- Ir2Si on Si(001), with segregated As: r2SCAN with HSE06 band edges (remark: this method failed its lab check) electron barrier 0.60 eV, hole barrier 0.52 eV
- Ga(010)–ZrO$_2$(110) (polar orthorhombic hafnia type) interface: r2SCAN+rVV10 with HSE06 band edges electron barrier 1.81 eV
- PtCoO$_2$/Ge(100): r2SCAN with HSE06 band edges (remark: this method failed its lab check) electron barrier 0.30 eV, hole barrier 0.36 eV
- Hf/H-terminated diamond(100): r2SCAN with HSE06 band edges (remark: this method failed its lab check) electron barrier 4.28 eV, hole barrier 1.02 eV
- Ti3Ir on ZnO(10-10): r2SCAN with HSE06 band edges (remark: this method failed its lab check) electron barrier -0.39 eV, hole barrier 2.89 eV
- LaPb$_3$/H-terminated diamond(110): r2SCAN with HSE06 band edges (remark: this method failed its lab check) electron barrier 4.92 eV, hole barrier 0.38 eV
- TiZn3 on Ge(001): r2SCAN with HSE06 band edges (remark: this method failed its lab check) electron barrier 0.43 eV, hole barrier 0.22 eV
- HfRh$_3$/CdTe(110): r2SCAN with HSE06 band edges (remark: this method failed its lab check) electron barrier 0.22 eV, hole barrier 1.03 eV